Simulation summary

At the r2SCAN+rVV10 level, H$_2$O$_2$/Al(111), clean surface (coverage 0.91 per nm², reacted: split into OH2 (on Al) and O (on Al), 1 O-O and 1 O-H bonds opened and 1 O-H bond formed) (remark: this method missed its lab check) shows a reaction energy for chemisorption from the gas, with reaction at the surface (negative = exothermic) of -6.32 eV.
According to rev-vdW-DF2, the reaction AlH(acac)* → Al(acac)* + H* on Al/Cu-terminated η2-CuAl(001) (axes b < c < a) (acac: acetylacetonate) has an Al-H bond length in the transition state (breaking bond) of 2.57 Å, a magnitude of the imaginary frequency at the transition state in the rigid-slab approximation of 458 cm^-1, a net charge on the adsorbate at the saddle point (Bader partitioning) of -1.54 e and a ZPVE correction to the forward barrier height of -0.07 eV.
According to r2SCAN+rVV10 on r2SCAN geometries, Pd_i in amorphous InGaZnO$_4$ (Fermi level at mid-gap) (remark: not checked against measurements; a learned potential made the glass) has a ground-state charge state of 2 e.
According to DD-PBE0 on HSE06 geometries, an interstitial H atom neighboring substitutional Cd on the Ga site in 3C-GaP (charge -1, spin 1/2, about C3v symmetry, nucleus: Ga with 4 P at 2.36 to 2.37 Å, 2.97 Å from the atom with the most spin, mean of 3 alike) (remark: this charge is never the stable one; the isotropic part lacks core polarization) has an A$_{iso}$(⁶⁹Ga) of 36.9 MHz and a Ga-69 dipolar hyperfine constant A$_{dip}$ (A∥ = A$_{iso}$ + 2A_dip) of 0.19 MHz.
At the r2SCAN ΔSCF on r2SCAN+rVV10 geometries level, an Al atom (in CH3AlClO3; bonded to C and Cl, and to 3 O of the surface) of the adsorbed product of the step O-AlMeCl* + O3 → O-AlCl(CH2-OOOH)* (earlier: AlMe2Cl monomer binds at O-H and loses Me as CH4) on hydroxyl-terminated α-Al$_2$O$_3$(0001) at a bridging OH coverage of 15.3 nm⁻² (coverage 0.73 per nm²) (remark: its lab check passed, but had no case like this; the product may have lower forms) shows an Al 2p3/2 CLS relative to the substrate component of 0.49 eV, an initial-state component of the Al 2p3/2 binding energy shift with respect to the substrate line of 0.35 eV and a final-state contribution to the Al 2p3/2 core-level shift relative to the substrate peak of 0.14 eV.
At the DD-r2SCAN level, In on Si's site next to interstitial Ni in diamond cubic Si (space group Fd-3m) (net spin 1 μB at charge 0 and 0 μB at charge -1, in a metastable form at charge -1) shows a generalised configuration coordinate offset ΔQ between the 0 and -1 charge states of 1.72 amu^½ Å and a largest single-atom relaxation between charge states 0 and -1 of 0.19 Å.
At the HSE06 level, a near-interface interstitial H atom in the Al$_2$SiO$_5$-on-GaN(0001) stack (0.3 Å into the GaN from interface 2, the N face, (000-1), of GaN against Al2SiO5, bonded to 1 N at charge +1, bonded to 1 Si at charge -1) (remark: one site in one model; the H stays a proton, with its electrons on the stack's own atoms; this method missed its lab check) shows a 29Si isotropic hyperfine interaction at the main spin-bearing atom, charge state 0 of -1051.3 MHz.
At the HSE06 on r2SCAN geometries level, a Ga atom (bonded to 4 O; 2.64 Å from the defect) at an O vacancy with one H 2.2 Å away (charge -1; as H on metal; the missing O was bonded to 2 Ga and 1 Zn; the metals nearest to the vacant site are Ga at 1.2 Å, Zn at 1.9 Å, Ga at 2.4 Å, Ga at 2.7 Å and Zn at 3.1 Å) in non-crystalline Ga-Zn oxide of metal composition Ga:Zn = 2:1 (remark: such values missed their lab check; a learned potential made the glass; metals trap two of the electrons) shows a ⁷¹Ga quadrupolar coupling constant C_Q of 13.3 MHz.
According to LAK ΔSCF on r2SCAN geometries, an O atom (neighbours Zn at 2.01 Å (which has 4 O), Zn at 2.03 Å (5 O), Zn at 2.04 Å (3 O), Zn at 2.05 Å (5 O); 3.37 Å from the defect) at an O vacancy with one H 2.4 Å away (charge -1; as H on metal; the missing O was bonded to 1 In and 2 Zn; the metals nearest to the vacant site are Zn at 1.5 Å, Zn at 1.6 Å, In at 2.4 Å, Zn at 2.8 Å and Zn at 2.9 Å) in non-crystalline In–Ga–Zn oxide with [In]:[Ga]:[Zn] = 5:1:6 (remark: not checked against measurements; a learned potential made the glass; it may ionize in a larger cell; metals trap two of the electrons, and in HSE06 such forms are almost never as stable as charge +1; without the cell's charged background, about 0.2 eV higher per unit of positive charge) has a core-electron binding energy shift ΔCEBE of O 1s from the O mean in the defect-free film of -0.58 eV.
According to optB88-vdW//rev-vdW-DF2, CH$_3$CH$_2$I* → CH$_3$CHI* + H* on Rh(111) precovered with 9.9 F/nm² (1.01 nm² cell) (remark: the same calculation in rev-vdW-DF2 missed its lab check on clean surfaces' barriers) has an activation energy from the adsorbed reactant of 0.90 eV.
According to HSE06 on r2SCAN geometries, an O atom (bonded to 2 In and 1 Zn; 3.16 Å from the defect) at interstitial H (charge -1; as H on metal; nearest metals In at 1.7 Å, Zn at 2.2 Å, Ga at 3.0 Å, In at 3.1 Å and In at 3.5 Å) in non-crystalline In–Ga–Zn oxide with [In]:[Ga]:[Zn] = 10:1:1 (remark: such values missed their lab check; a learned potential made the glass; usually not the lowest form at this charge; includes a lasting rearrangement of the glass) has a C_Q(¹⁷O) of 4.95 MHz.
At the HISS level, H_i in the interfacial region of HfO$_2$ on Ge(001) (0.5 Å into the Ge from interface 2, the lower (001) face of Ge against HfO2, bonded to 1 O at charge +1, bonded to 1 O at charge -1, Fermi level at the VBM of Ge, against H2 molecules) (remark: one site in one model; not checked against measurements) shows a formation energy (q = 0) of 1.93 eV.
According to harmonic transition-state theory on RPBE//rev-vdW-DF2, the decomposition of *Ru(CO)$_5$ to *Ru(CO)$_4$ and *CO on NH-modified Ru(0001) (NH coverage 7.5 nm⁻²) (1.59 nm² cell) (remark: a ligand is bound by another atom than usual; an adsorbed state may be short-lived; it may split as it lands; the layer has a lower arrangement that the search missed; may be too fast, as any rise to the separated fragments isn't counted) has a log10 of the rate constant of the forward reaction in s⁻¹ at 200 °C of 13.0, a log10 of the rate constant of the forward reaction in s⁻¹ at 300 °C of 13.1 and a log10 of the rate constant of the forward reaction in s⁻¹ at 400 °C of 13.1.
At the r2SCAN+rVV10 level, a 5-atom Fe cluster on α-cristobalite SiO2(101) with 2.4 OSiMe3 and 2.4 OH per nm² (lowest form found, unreacted with the surface) (remark: this method missed its lab check; may include a change of the surface itself; an atom lies within the surface; rests on an intact structure that is metastable against reacting with the surface) shows a formation energy per atom with respect to bulk metal of 2.39 eV, an E$_{bind}$ per atom, free-atom reference (positive = stable) of 2.50 eV and a fragmentation energy, N → 3 + 2 atoms, both fragments adsorbed of 3.98 eV.
At the RPBE//rev-vdW-DF2 level, MoCl$_4$* → MoCl$_3$* + Cl* on Si-terminated tetragonal MoSi$_2$(112) with 8.1 Cl/nm² preadsorbed (1.24 nm² cell) (remark: the surface itself rearranges; the layer has a lower arrangement that the search missed; may include a further rebuilding of the surface; no saddle, and the path may rise further; the reactant is unbound in this method, so this means little) shows a peak energy of the proposed reaction pathway with respect to the adsorbed reactant of 4.18 eV.
According to r2SCAN+rVV10//rev-vdW-DF2, the reaction AlH(CH3)2* → Al(CH3)2* + H* on Al-terminated γ-TiAl(110) precovered with 8.8 Cl per nm² (1.37 nm² cell) (remark: the same calculation in rev-vdW-DF2 missed its lab check on clean surfaces' barriers; the surface itself rearranges; the layer rearranges into a lower form than its reference; it may split as it lands; the layer has a lower arrangement that the search missed; counts from the reactant's rearranged layer; the top may be too high, as its layer is in a higher form than the reactant's; the search may have missed a lower arrangement of the layer; may include a further rebuilding of the surface; the layer is metastable; the slab's lower magnetic state isn't used) has an activation energy from the adsorbed reactant of 0.65 eV.